First-principles data

Crystal; System; Theory; Remark; Shortest Hf–O bond [Å]; Longest Hf–O bond length [Å]; Hf–O bond length to the adsorbate [Å]
hydroxyl-covered monoclinic HfO2(-111) with OH densities of 2.3 nm⁻² (terminal) and 2.3 nm⁻² (bridging); "surface Hf atom (bonded to 6 O, and to O of the adsorbate; 1.8 Å below the adsorbate-free surface's top heavy atom; one of 2 alike) beside reacted hexafluoroacetylacetone (enol) (split into C5HF6O2 (on Hf) and H (on O)), adsorbed at a surface density of 0.76 × 10¹⁴ per cm²"; r2SCAN+rVV10; other products may be lower; 2.06; 2.28; 2.20